Bi$_{2}$PV$_{3}$C$_{6}$, 2D sheet
functional: HSEsol
remark: doubtful
valence band maximum below the vacuum level: 6.48 eV

Ca$_{2}$CuO$_{2}$Cl$_{2}$(100) (space group I4/mmm), 7.7 Å film
functional: DFT (PBE)
E$_{vac}$ − E$_{F}$: 4.99 eV

PtPBr (space group P3m1)
functional: r2SCAN+D3(BJ)
density of states within about 0.4 eV of the Fermi energy: 0.086 states/eV per atom

ordered Sr$_{0.75}$Ca$_{0.25}$Si$_{2}$ (space group C222)
functional: PET-OMAD-S (machine-learned potential)
volume per atom: 21.5 Å3/atom

V2HfTa2C5 (space group Imm2), (010) surface, 8.8 Å film
functional: DFT (PBE)
density of states within about 0.2 eV of the Fermi energy: 0.434 states/eV per atom

Ba$_{2}$SrTi$_{3}$O$_{9}$ (space group P4mm), neutral interstitial lithium, 30-atom cell, from the pure elements
functional: DFT (PBE)
remark: doubtful: it includes the strain energy of another functional's geometry
energy of formation: 1.27 eV

ScGa$_{3}$O$_{6}$ (space group R3)
functional: DFT-LDA
CBM effective mass: 0.32 m₀

SnGeSi$_{4}$ (space group P3m1)
functional: r2SCAN meta-GGA
cell parameter a: 4.005 Å
c-axis lattice parameter: 9.827 Å
crystallographic density D$_{x}$: 3.694 g/cc
average distance from each atom to its closest neighbor: 2.391 Å
minimum interatomic distance excluding H atoms: 2.342 Å

AlInGa4Se6, sheet
functional: PET-OMat-S+D3(BJ) (machine-learned potential)
enthalpy of formation: -0.50 eV per atom

GaBP$_{2}$ (space group P3m1), neutral antisite boron on the phosphorus sublattice (next to 3 B and 1 Ga), 36-atom cell, from the pure elements
functional: DFT (PBEsol)
energy of formation: 2.24 eV

CuPt-ordered Ga$_{0.5}$Al$_{0.5}$As(11$\bar{2}$0), 4.0 Å film
functional: HSE06@PBE
valence band maximum below the vacuum level: 5.81 eV

TaWS$_{2}$Se$_{2}$ (space group P3m1), phosphorus incorporated on the sulfur sublattice (next to 3 Ta), 12.5% P
functional: PBE+D3(BJ)
density of states within about 0.4 eV of the Fermi energy: 0.362 states/eV per atom